Formula	Space group	Method	Density [g cm⁻³]	Density of states at the Fermi level [per eV per atom]
LiIrPtGa	F4̄3m	PBEsol	14.88	0.24